Relaxed structures from a DFT study of Be on Al's site in Al2O3 (R-3c)

They can include metastable forms, forms that only their symmetry keeps from distorting, and reference structures, such as a clean host or a free molecule. Many lattices were held, and may come from another functional. Learned potentials proposed many of the starting structures, and made any amorphous part.

A supercell with the defect (75 Al, 1 Be and 114 O atoms, charge +2, net moment 1 μB), relaxed in HSE06:
190
Lattice="4.7596 10.9917 -4.3321 7.1393 -9.6178 -4.3321 -11.8989 -1.374 -4.3321" pbc="T T T"
Al -0.001 0.038 -11.075
Al 0.063 -2.648 -10.642
Al -2.381 1.375 -10.583
Al 2.385 1.375 -10.588
O -3.196 -5.451 -9.942
O -0.825 -4.164 -9.941
O -3.119 -2.752 -9.941
O 1.656 -2.85 -9.754
O 4.034 -1.261 -9.751
O 1.453 -0.001 -9.751
O 1.649 2.867 -9.752
O -0.735 -1.277 -9.739
O -3.294 -0.007 -9.734
O 6.227 -0.001 -9.738
O -0.729 1.256 -9.741
O 4.035 1.263 -9.749
O -3.107 2.859 -9.742
O -0.92 4.116 -9.747
O -3.105 5.382 -9.749
Al -4.782 -5.482 -8.855
Al -0.002 -5.522 -8.855
Al -2.355 -1.361 -8.855
Al 2.387 -1.371 -8.904
Al 7.135 -1.391 -8.948
Al -4.752 2.743 -8.9
Al 0 2.746 -8.901
Al 4.764 2.748 -8.908
Al -2.382 6.866 -8.908
Al -4.761 -8.237 -8.422
Al 2.374 -4.127 -8.422
Al -4.752 -0.002 -8.422
Al 0.015 0.007 -8.419
Al 4.754 0.006 -8.431
Al 9.527 0.024 -8.448
Al -2.383 4.118 -8.42
Al 2.382 4.115 -8.422
Al -4.751 8.245 -8.431
O -3.834 -9.603 -7.582
O -6.407 -8.351 -7.576
O -1.65 -8.351 -7.584
O 0.702 -6.755 -7.568
O -4.02 -6.736 -7.6
O -6.201 -5.475 -7.568
O 3.296 -5.496 -7.576
O -1.511 -5.447 -7.597
O -3.961 -4.213 -7.597
O 0.704 -4.236 -7.6
O 5.483 -4.234 -7.58
Be -2.379 -4.123 -7.551
O -1.667 -2.708 -7.599
O -6.407 -2.639 -7.584
O 3.094 -2.641 -7.582
O 7.852 -2.645 -7.607
O -3.823 -1.395 -7.6
O 0.918 -1.376 -7.584
O 5.665 -1.387 -7.596
O 10.441 -1.355 -7.606
O -6.399 -0.122 -7.582
O -1.641 -0.136 -7.568
O 3.107 -0.115 -7.584
O -4.028 1.48 -7.576
O 0.733 1.49 -7.58
O 5.497 1.48 -7.582
O 10.251 1.49 -7.58
O -6.214 2.743 -7.58
O -1.456 2.745 -7.579
O 3.306 2.746 -7.585
O 8.065 2.745 -7.575
O -4.035 4.008 -7.575
O 0.73 4.012 -7.584
O 5.492 4.009 -7.586
O -1.654 5.605 -7.586
O 3.106 5.606 -7.58
O -3.846 6.864 -7.582
O 0.922 6.873 -7.58
O -1.654 8.129 -7.585
O -6.413 8.153 -7.596
O -4.033 9.732 -7.584
O 7.892 -0.129 -7.545
O -6.437 5.595 -7.546
Al 9.52 -2.749 -6.864
Al -0.004 5.493 -6.753
Al 4.764 5.493 -6.753
Al -7.141 -6.87 -6.735
Al -2.382 -6.881 -6.74
Al 2.381 -6.872 -6.735
Al 4.727 -2.768 -6.743
Al -4.767 -2.741 -6.74
Al 0.01 -2.745 -6.74
Al -7.105 1.355 -6.743
Al -2.379 1.376 -6.735
Al 2.384 1.373 -6.743
Al 7.14 1.391 -6.721
Al -4.745 5.487 -6.721
Al -2.383 9.614 -6.743
Al 2.379 -9.614 -6.257
Al 4.759 -5.498 -6.251
Al -7.14 -1.379 -6.256
Al 2.376 -1.371 -6.256
Al 7.021 -1.369 -6.31
Al -9.464 2.642 -6.309
Al -4.757 2.749 -6.251
Al -0.003 2.745 -6.256
Al 4.765 2.741 -6.265
Al -2.388 6.868 -6.265
Al 2.38 6.87 -6.254
Al 7.143 6.868 -6.257
Al -4.769 -5.506 -6.226
Al 0.013 -5.5 -6.226
Al -2.384 -1.36 -6.226
O 4.027 -9.73 -5.406
O 1.651 -8.128 -5.417
O 6.411 -8.128 -5.413
O -0.928 -6.864 -5.42
O 3.837 -6.869 -5.41
O -3.105 -5.59 -5.426
O 1.655 -5.603 -5.414
O 6.413 -5.598 -5.401
O -5.48 -4.008 -5.42
O -0.745 -4.016 -5.427
O 4.037 -4.007 -5.409
O -8.063 -2.752 -5.417
O -3.288 -2.76 -5.427
O 1.452 -2.753 -5.42
O 6.234 -2.746 -5.407
O -10.248 -1.489 -5.419
O -5.481 -1.488 -5.42
O -0.731 -1.494 -5.42
O 4.034 -1.49 -5.419
O -7.866 0.116 -5.419
O -3.115 0.113 -5.415
O 1.649 0.115 -5.417
O 6.4 0.111 -5.422
O -10.435 1.364 -5.422
O -5.687 1.377 -5.409
O -0.926 1.372 -5.417
O 3.834 1.375 -5.419
O -7.878 2.649 -5.407
O -3.11 2.635 -5.41
O 1.646 2.646 -5.406
O 6.415 2.634 -5.413
O -5.499 4.231 -5.402
O -0.727 4.23 -5.406
O 4.041 4.232 -5.429
O -3.306 5.493 -5.413
O 1.456 5.496 -5.415
O 6.219 5.499 -5.406
O -0.735 6.75 -5.429
O 4.032 6.757 -5.416
O 6.405 8.347 -5.406
O 1.652 8.357 -5.415
O 3.833 9.627 -5.429
Al 4.76 -8.235 -4.568
Al 2.381 -4.121 -4.569
Al -9.52 -0.009 -4.572
Al -4.761 0.001 -4.568
Al -0.003 0.004 -4.576
Al 4.753 0.004 -4.572
Al -2.388 4.118 -4.568
Al 2.397 4.126 -4.616
Al 4.748 8.256 -4.616
Al -2.38 -4.122 -4.533
Al 2.385 -6.871 -4.087
Al -4.766 -2.746 -4.09
Al 0.005 -2.744 -4.09
Al 4.747 -2.739 -4.086
Al -7.141 1.358 -4.086
Al -2.382 1.379 -4.087
Al 2.377 1.365 -4.099
Al -0.025 5.491 -4.116
Al 4.777 5.476 -4.116
O 0.92 -4.122 -3.253
O -4.029 -1.265 -3.253
O 0.728 -1.258 -3.253
O -1.458 0.003 -3.254
O 3.306 0 -3.252
O 3.128 2.851 -3.264
O 3.125 5.374 -3.275
O 3.111 -5.381 -3.247
O -1.648 -2.861 -3.248
O 3.103 -2.858 -3.248
O -6.216 -0.006 -3.248
O -4.034 1.262 -3.247
O 0.728 1.272 -3.25
O -1.651 2.864 -3.243
O 0.925 4.151 -3.212
Al -2.38 -1.369 -2.42
Al 2.379 -1.37 -2.411
Al -0.015 2.739 -2.388
Al 0.003 0.008 -1.933
